When cubic Ir₃Ru(111) in #221 (4.4 Å film) is calculated with TM (remark: doubtful: it includes the strain energy of another functional's geometry), the surface formation energy is 3.02 J/m^2.
When Pb_In (site 1 of 2) in monoclinic AlIn₃N₆Sc₂ in #10 (1 in 6) is calculated with SevenNet-l3i5+D3(BJ) (machine-learned potential), the energy of substitution is 1.94 eV.
We ran HISS on monoclinic O₂Sn in #12 and found that its computed E_gap is 4.51 eV. Experimentally, O2Sn (P42/mnm) has a band gap of 3.5 eV (n-type electrode).
When Ag_Sr in orthorhombic BaO₄SnSr in #63 (1 in 6) is calculated with DFT-HSE06 (remark: doubtful: it includes the strain energy of another functional's geometry), the energy of substitution is 7.56 eV.
We ran DFT-HSE06 on Ti substituting for Nb (site 3 of 3) in Nb7Au in P4/mmm (1 in 28) and found that its density of states within about 0.4 eV of the Fermi energy is 0.674 states/eV per atom.
We ran HSE06+D3(BJ) on a two-dimensional crystal of monoclinic ordered WS₁.₅Te₀.₅ in #12 (1 layer) (remark: doubtful) and found that its valence band maximum below the vacuum level is 6.23 eV.
When orthorhombic Ga₆Ti₅V(001) in #71 (11.7 Å film) is calculated with r2SCAN+D3(BJ)-ATM, the density of states within about 0.2 eV of the Fermi energy is 0.679 states/eV per atom.
We ran mTASK on tetragonal BMg₃N₃ in #123 (remark: doubtful) and found that its m_h* (harmonic average over directions) is 0.980 m0.
When tetragonal ordered W₀.₁Mo₀.₉(110) in #123 (8.9 Å film) is calculated with SG4 (remark: doubtful), the density of states within about 0.2 eV of the Fermi energy is 0.945 states/eV per atom.
We ran OFR2 on hexagonal Al₄C₄PbV₇ in #187 (middle pair) (remark: doubtful: it includes the strain energy of another functional's geometry) and found that its pair interaction energy (negative = attractive) is 0.133 eV.
We ran DFT-PBEsol on trigonal Cl₆CsSnY(112̄0) in #149 (10.8 Å film) and found that its valence band maximum below the vacuum level is 6.45 eV.
We ran r2SCAN+D3(BJ)-ATM on neutral V_As in monoclinic As₂CsNaPt in #15 (30-atom cell) and found that its total spin moment per cell is 1 μ_B and its highest spin moment of any atom is 0.148 μ_B.